DFT results

crystal & symmetry & system & method & result \\
\hline
titanium vanadium chloride TiVCl6 & C2/m, monoclinic & Zr_V defect, on 1 of 4 sublattice sites & vdW-DF-cx & net spin magnetisation per cell 1 Bohr magnetons; maximum atom-resolved spin moment 2.337 Bohr magnetons \\
CuCNS & P63mc, hexagonal & I_S defect, on 1 of 8 sublattice sites & r²SCAN & a 3.853 Å; unit cell dimension c 11.09 Å; avg. dopant–NN distance 2.588 Å; atomic volume change ΔΩ/Ω_0 5.101 % \\
Ta2Fe7NiRh2 & Cmm2 & close pair & r²SCAN & DOS within ~0.4 eV of E_F 0.807 states/eV per atom; spin polarization P close to the Fermi level -44.47 %; net spin magnetisation per cell 35.48 Bohr magnetons; maximum atom-resolved spin moment 2.743 Bohr magnetons \\
Y6Ge2BiTe3 & C2/m, monoclinic & - & r²SCAN & DOS within ~0.4 eV of E_F 0.231 states/eV per atom \\
Zr5Rh4Cu intermetallic & P4/mmm, tetragonal & - & r²SCAN & a 3.299 Å; unit cell dimension c 16.13 Å; density ρ 8.806 g/cm3; average nearest-neighbour interatomic distance 2.822 Å; shortest nearest-neighbor distance 2.818 Å \\
NaH3Co2Mo2O10 & C2/m & - & r²SCAN & calculated largest gap near E_F 1.558 eV; calculated energy gap between occupied and unoccupied states 1.558 eV \\
In6NP3As2 & Cm, monoclinic & - & r²SCAN & a 15.26 Å; cell length b 4.113 Å; unit cell dimension c 9.802 Å \\
Sc2HfNiCu2Al3(010) surface & Amm2, orthorhombic & film thickness 12.0 Å & r2SCAN+rVV10 & vacuum work function 3.66 eV \\